r²SCAN run on low-density a-InGaZnO4 model with ρ = 5.53 g·cm⁻³, Ga atom (bonded to 5 O; 2.59 Å from the defect) at interstitial H (charge -1; as a hydroxyl; nearest metals Zn at 2.5 Å, Ga at 2.6 Å, In at 2.7 Å, Zn at 2.8 Å and Ga at 3.0 Å) (remark: not checked against measurements; a learned potential made the glass; the structure isn't a minimum in HSE06; metals trap two of the electrons, and in HSE06 such forms are almost never as stable as charge +1; includes a lasting rearrangement of the glass; without the cell's charged background, about 0.2 eV higher per unit of positive charge; with the core hole its sign may differ) finished: initial-state Ga 1s binding-energy shift (relative to its element's mean in the defect-free film) = -0.07 eV, initial-state Ga 1s binding-energy shift (relative to the same atom without the defect) = 0.29 eV
r²SCAN run on a-InGaZnO (In:Ga:Zn = 3:1:2), Ga atom (bonded to 4 O; 3.42 Å from the defect) at an O vacancy holding two H (charge +2; as one H on metal and a hydroxyl; the missing O was bonded to 4 In; nearest metals In at 2.0 Å, In at 2.2 Å, In at 2.3 Å, In at 2.5 Å and Ga at 3.5 Å) (remark: not checked against measurements; a learned potential made the glass; includes a lasting rearrangement of the glass; without the cell's charged background, about 0.2 eV higher per unit of positive charge; with the core hole its sign may differ) finished: initial-state Ga 1s binding-energy shift (relative to its element's mean in the defect-free film) = 0.21 eV, initial-state Ga 1s binding-energy shift (relative to the same atom without the defect) = 0.28 eV
r²SCAN run on glassy Ga2O3, Ga atom (bonded to 4 O; 3.88 Å from the defect) at interstitial H (charge -1; as a hydroxyl; nearest metals Ga at 2.2 Å, Ga at 2.7 Å, Ga at 3.0 Å, Ga at 3.2 Å and Ga at 3.3 Å) (remark: not checked against measurements; a learned potential made the glass; metals trap two of the electrons, and in HSE06 such forms are almost never as stable as charge +1; includes a lasting rearrangement of the glass; without the cell's charged background, about 0.2 eV higher per unit of positive charge; with the core hole its sign may differ) finished: initial-state Ga 1s binding-energy shift (relative to its element's mean in the defect-free film) = -0.18 eV, initial-state Ga 1s binding-energy shift (relative to the same atom without the defect) = 0.13 eV
r²SCAN run on amorphous ternary oxide containing indium and gallium in a mole ratio of 3 to 1, Ga atom (bonded to 4 O; to 5 O without the defect; 2.30 Å from the defect) at an O vacancy (charge +2; the missing O was bonded to 3 In and 1 Ga; nearest metals In at 2.2 Å, Ga at 2.3 Å, In at 2.3 Å, In at 2.8 Å and Ga at 3.1 Å) (remark: not checked against measurements; a learned potential made the glass; without the cell's charged background, about 0.2 eV higher per unit of positive charge; with the core hole its sign may differ) finished: initial-state Ga 1s binding-energy shift (relative to its element's mean in the defect-free film) = 0.57 eV, initial-state Ga 1s binding-energy shift (relative to the same atom without the defect) = 0.33 eV